First-principles data

* TiTa2Pt (#40): DFT-PBEsol (remark: without LO-TO splitting) top optical phonon 350 cm-1